We ran r2SCAN+rVV10 on an isolated slab with 6 metal-atom layers built from bulk ferroelectric Pca21 Hf0.5Zr0.5O2 in the (001) orientation (polar axis c, Hf and Zr in alternating planes, 1×2 cell, with 2 OH⁻ on the positive face and 2 H⁺ on the negative face, doped with 2 Dy for Hf and 1 O vacancy per 53 Å² cell, dopants in the outermost cation layer at the negative face) (remark: not checked against measurements; includes a lasting rearrangement of the host) and found that its mean change on doping in the bond vectors of cation layer 1 (counted from the polarization's positive face) is 0.00 Å, its mean change on doping in the bond vectors of cation layer 2 (counted from the polarization's positive face) is 0.01 Å, its mean change on doping in the bond vectors of cation layer 3 (counted from the polarization's positive face) is 0.02 Å, its mean change on doping in the bond vectors of cation layer 4 (counted from the polarization's positive face) is 0.07 Å, its mean change on doping in the bond vectors of cation layer 5 (counted from the polarization's positive face) is 0.29 Å and its mean change on doping in the bond vectors of cation layer 6 (counted from the polarization's positive face) is 0.75 Å.
We ran r2SCAN+rVV10 on an isolated slab with 6 metal-atom layers built from bulk P21/c Hf0.5Zr0.5O2 in the (-111) orientation (Hf and Zr in alternate planes, with 2 H2O taken up on each face, doped with 1 Sr for Hf and 1 O vacancy per 44 Å² cell, dopants in the second cation layer at the face with the higher vacuum level before doping) (remark: not checked against measurements; sensitive to the arrangement of H) and found that its mean change on doping in the bond vectors of cation layer 1 (counted from the face with the higher vacuum level before doping) is 0.22 Å, its mean change on doping in the bond vectors of cation layer 2 (counted from the face with the higher vacuum level before doping) is 0.53 Å, its mean change on doping in the bond vectors of cation layer 3 (counted from the face with the higher vacuum level before doping) is 0.10 Å, its mean change on doping in the bond vectors of cation layer 4 (counted from the face with the higher vacuum level before doping) is 0.03 Å, its mean change on doping in the bond vectors of cation layer 5 (counted from the face with the higher vacuum level before doping) is 0.01 Å and its mean change on doping in the bond vectors of cation layer 6 (counted from the face with the higher vacuum level before doping) is 0.01 Å.
We ran r2SCAN+rVV10 on an isolated slab with 6 metal-atom layers built from bulk ferroelectric Pca21 HfO2 in the (100) orientation (polar axis c, 1×2 cell, bare, doped with 1 Ta for Hf and 1 N for O per 51 Å² cell, dopants in the middle layers) (remark: not checked against measurements; the doped film is only metastable) and found that its mean change on doping in the bond vectors of cation layer 1 (counted from the surface, mean of both faces) is 0.03 Å, its mean change on doping in the bond vectors of cation layer 2 (counted from the surface, mean of both faces) is 0.07 Å and its mean change on doping in the bond vectors of cation layer 3 (counted from the surface, mean of both faces) is 0.08 Å.
When an isolated slab with 6 metal-atom layers built from bulk ferroelectric Pca21 Hf0.5Zr0.5O2 in the (111) orientation (polar axis c, Hf and Zr in alternate planes, with 1 × (OH⁻ added on the positive face and H⁺ added on the negative face), doped with 1 Ge for Hf per 45 Å² cell, dopants in the outermost cation layer at the polarization's negative face) is calculated with r2SCAN+rVV10 (remark: not checked against measurements; includes a lasting rearrangement of the host), the mean change on doping in the bond vectors of cation layer 1 (counted from the polarization's positive face) is 0.00 Å, the mean change on doping in the bond vectors of cation layer 2 (counted from the polarization's positive face) is 0.00 Å, the mean change on doping in the bond vectors of cation layer 3 (counted from the polarization's positive face) is 0.01 Å, the mean change on doping in the bond vectors of cation layer 4 (counted from the polarization's positive face) is 0.03 Å, the mean change on doping in the bond vectors of cation layer 5 (counted from the polarization's positive face) is 0.14 Å and the mean change on doping in the bond vectors of cation layer 6 (counted from the polarization's positive face) is 0.44 Å.